interstitial H in amorphous SnO2, 156-atom sample no. 2, Fermi level at the conduction band minimum, against ½H2
functional: DD-PBE0
remark: a learned potential made the glass; not checked against measurements
formation energy E^f[X^q] of the lowest-energy site, q = +1: -1.64 eV
formation energy E_f at the most favorable site for charge -1, with the -1 state restricted to the hydride: 0.31 eV